hexagonal ZnO (10-10) on a triclinic HfZrO<sub>4</sub> (101) [baddeleyite (-101)] substrate / r²SCAN+rVV10 / work of separation: 1.82 J/m² / shortest distance across: 2.00 Å / interface dipole: -0.42 eV
monoclinic NbTe<sub>2</sub> (20-1) on a cubic TaC (100) substrate / r²SCAN+rVV10 / work of separation: 1.05 J/m² / shortest distance across: 2.95 Å / contact potential: 1.30 eV
P-6m2 NbN(10-10) on Pnma YAlO3(100) / r²SCAN+rVV10 (remark: this method failed a lab check: work of separation) / work of separation: 1.28 J/m²
monoclinic La<sub>2</sub>Si<sub>2</sub>O<sub>7</sub> (011) on a rhombohedral MoS<sub>2</sub> (0001) substrate / r²SCAN+rVV10 / work of separation: 0.35 J/m² / shortest distance across: 3.16 Å / interface dipole: -0.61 eV
P-3m1 CaMg2N2(0001) on Pnma MoO3(100) / r²SCAN+rVV10 / work of separation: 1.11 J/m² / shortest distance across: 2.05 Å / interface dipole: -3.15 eV
Fm-3m YH2(111) on Cmcm Hf3AlN(001) / r²SCAN+rVV10 / work of separation: 1.85 J/m² / shortest distance across: 1.93 Å / contact potential: -1.16 eV
I4/mmm WSi2(101) on P42/mnm TaO2(100) / r²SCAN+rVV10 / work of separation: 1.44 J/m² / shortest distance across: 1.69 Å / contact potential: 0.72 eV
413 MAX phase AlTi<sub>4</sub>N<sub>3</sub> (0001) on a cubic CoGa (111) substrate / r²SCAN+rVV10 / work of separation: 5.02 J/m² / shortest distance across: 2.11 Å / contact potential: 0.35 eV